Calculated properties

Task: estimate the B2GP-PLYP-D3(BJ)//ωB97X-D3(BJ) result for the gas-phase dissociative ionization e⁻ + WCp2H2 → WCpH2⁺ + Cp + 2 e⁻ (remark: not checked against measurements).
Answer: 0 K thermochemical threshold energy 12.61 eV

Q: What does CCSD(T)//ωB97X-D3(BJ) give for the gas-phase dissociative electron attachment e⁻ + ZnMe(NSi2H6) → Zn(NSi2H6) + CH3⁻ (remark: not checked against measurements)?
A: The 0 K thermochemical threshold energy is 3.28 eV.

Task: estimate the B2GP-PLYP-D3(BJ)//ωB97X-D3(BJ) result for the gas-phase dissociative ionization e⁻ + MnMe(CO)4 → Mn(CO)4 + CH3⁺ + 2 e⁻ (remark: not checked against measurements; a ground state's spin is unsure; spin-contaminated).
Answer: 0 K thermochemical threshold energy 12.32 eV

Task: estimate the B2GP-PLYP-D3(BJ)//ωB97X-D3(BJ) result for the gas-phase electron-impact dissociative ionization TaCl3I + e⁻ → I⁺ + TaCl3 + 2e⁻ (remark: not checked against measurements; includes a large, rough spin-orbit shift; a ground state's spin is unsure).
Answer: 0 K thermochemical threshold energy 13.36 eV

Q: What does ωB97M-V//ωB97X-D3(BJ) give for the gas-phase dissociative electron attachment e⁻ + GaMe(NH3) → Ga(NH3) + CH3⁻ (remark: not checked against measurements)?
A: The 0 K thermochemical threshold energy is 2.59 eV.

Q: What does PBE0-D3(BJ)//ωB97X-D3(BJ) give for the gas-phase electron-impact dissociative ionization WClBr4 + e⁻ → Cl⁺ + WBr4 + 2e⁻ (remark: not checked against measurements)?
A: The 0 K thermochemical threshold energy is 15.68 eV.

Q: What does B2GP-PLYP-D3(BJ)//ωB97X-D3(BJ) give for the gas-phase dissociative electron attachment e⁻ + SiH2(NMe3) → SiH(NMe3)⁻ (as loosely held pieces) + H (remark: not checked against measurements; a ground state's spin is unsure)?
A: The 0 K thermochemical threshold energy is 3.26 eV.

Q: What does CCSD(T)//ωB97X-D3(BJ) give for the gas-phase dissociative electron attachment e⁻ + Si(OH)3(OEt) → Si(OH)2(OEt) + OH⁻ (remark: not checked against measurements)?
A: The 0 K thermochemical threshold energy is 4.15 eV.